cubic Sr2LaNbO6 in Fm-3m, #225 by DFT-r2SCAN -> total energy with respect to the R-3 structure 126.7 meV atom⁻¹
LiNbO3-type zinc metagermanate in R3c, #161 by DFT-HSE06 (remark: doubtful: it includes the strain energy of another functional's geometry) -> total energy with respect to the R-3 structure 72.38 meV atom⁻¹
cubic potassium hexafluorotantalate(V) in Fm-3m, #225 by DFT (LDA) -> total energy with respect to the R-3 structure 0.00 meV atom⁻¹
post-perovskite calcium metastannate by DFT-HSE06 (remark: doubtful: it includes the strain energy of another functional's geometry) -> total energy with respect to the R-3 structure 37.89 meV atom⁻¹
monoclinic magnesium metagermanate in P21/m, #11 by rev-vdW-DF2 (remark: doubtful) -> total energy with respect to the R-3 structure 61.98 meV atom⁻¹
LiNbO3-type ZnTiO3 in R3c by SOGGA -> total energy with respect to the R-3 structure 26.98 meV atom⁻¹